{"compound": "a-InGaZnO4 (low density, 5.53 g/cc)", "system": "O atom (bonded to 1 In, 2 Ga and 1 Zn; 3.96 Å from the defect) at interstitial H (charge -1; as a hydroxyl; nearest metals In at 2.5 Å, Ga at 2.6 Å, In at 2.8 Å, In at 2.8 Å and Zn at 2.9 Å)", "method": "HSE06 on r²SCAN geometries", "remark": "such values missed their lab check; a learned potential made the glass; it may ionize in a larger cell; metals trap two of the electrons, and in HSE06 such forms are almost never as stable as charge +1", "¹⁷O quadrupole coupling constant (C_Q) [MHz]": 1.43}